DFT results

Crystal  Space group  System  Method  Remark  Result
SiC  P63mc  interstitial carbon at the basal 90° Shockley partial with an silicon core, 4H polytype, Burgers vector 1/3⟨1-100⟩, line along ⟨11-20⟩, glide plane (0001), core structure: glide set, with the double-period reconstruction, one defect per 12.3 Å of line  r²SCAN  not checked against measurements  ε(-1/-2) − E_VBM in the bulk 2.32 eV
GaAs  F-43m  V_As at the Ga core of the 30° Shockley partial dislocation, Burgers vector 1/6⟨112⟩, line along ⟨110⟩, glide plane (111), core structure: glide set, with its core atoms paired along the line, one defect per 16.0 Å of line  r²SCAN  not checked against measurements; includes the potential of a charged line, which depends on the cell  core-site defect level (+1/-1) above bulk E_v 0.57 eV
Si  Fd-3m  interstitial Mg at the 30° Shockley partial, Burgers vector 1/6⟨112⟩, line along ⟨110⟩, glide plane (111), core structure: glide set, with its core atoms paired along the line, one defect per 15.4 Å of line  r²SCAN  not checked against measurements  core-site defect level (+2/+1) above bulk E_v 0.29 eV; core-site defect level (+1/0) above bulk E_v 0.63 eV; ε(+2/+1) − E_VBM in the bulk 0.58 eV